DFT results

DFT (LDA) gives ordered Cd<sub>0.75</sub>Hg<sub>0.25</sub>S (Amm2, no. 38) ((010) biaxial strain, ε = +1.5%) a calculated smallest direct gap of 0.737 eV. HSE06+D3 predicts that C<sub>8</sub>H<sub>20</sub>AuF<sub>6</sub>N<sub>4</sub>P (C2/m, no. 12) (remark: doubtful: the k-points may have missed a band edge, or a crossing of bands) has a calculated smallest direct gap of 4.853 eV. rVV10 predicts that Sn<sub>3</sub>MgO<sub>4</sub> (I4mm, no. 107) has a calculated smallest direct gap of 2.050 eV. r2SCAN+D3(BJ) predicts that C<sub>6</sub>H<sub>4</sub>F<sub>4</sub>Br<sub>2</sub>N<sub>2</sub> (P-1, no. 2) has a calculated smallest direct gap of 3.529 eV.